Formula & Symmetry & Case & Theory & Remark & Result \\
\hline
Mg2CoSn & P63/mmc & +2% uniaxial strain along [11-20], other dimensions held & hybrid DFT (HSE06) & - & calculated band gap 0.00 eV \\
CsZn4P3 & P4/mmm & - & TPSS & doubtful: it includes the strain energy of another functional's geometry & formation energy per atom -0.30 eV/atom \\
NiCu3Ag2 & P-3m1 & +2% axial strain in the [0001] direction & DFT-PBEsol & - & average DOS within approximately ±0.2 eV of the Fermi level 0.469 states/eV per atom; strain-induced change in total energy 3.074 meV per atom; applied uniaxial stress (σ > 0 for tension) 3.420 GPa \\
MgTlO6I & P312 & at 12 GPa & M08-SO & - & calculated minimum direct band gap 6.066 eV \\
SrNiSiN & P4/nmm & constrained to the SrNiGeN lattice & HSEsol+SOC & doubtful & average DOS within approximately ±0.2 eV of the Fermi level 0.156 states/eV per atom \\
BeZn3Te2S2 & C2 & - & DFT (r2SCAN) & - & direction-averaged hole mass mh (harmonic mean) 0.380 m_e; highest Gamma-point phonon wavenumber of the calculated cell 502.3 cm-1; alloy formation enthalpy from the I-42m parent compounds BeZn3Te4 and BeZn3S4 44.70 meV per atom \\
RbScSe2 & P-3m1 & - & PET-OMAD-S (machine-learned potential) & - & atomic volume 26.9 Å3/atom \\
NaIrS2 & P3m1 & - & DFT-PBEsol & - & calculated minimum direct band gap 1.088 eV \\
SrRhF6 & R-3 & - & r2SCAN+rVV10 & - & magnetic moment 0.12 μ_B/atom \\
Mg2InN & P63/mmc & - & PET-MAD-S 1.6 (machine-learned potential) & - & softest optical mode frequency at q = 0 (negative if unstable) 38.66 cm-1 \\
Ni6Zn2N & P4/mmm & - & DFT (LDA) & doubtful: it includes the strain energy of another functional's geometry & formation energy per atom -0.24 eV/atom \\
Ca2Li2SeTeF2 & P4mm & - & HISS & - & calculated minimum direct band gap 3.490 eV; direction-averaged hole mass mh (harmonic mean) 0.568 m_e; VRH shear modulus G 28.72 GPa; VRH-averaged elastic modulus E 72.41 GPa; c11 107.7 GPa; c12 17.72 GPa \\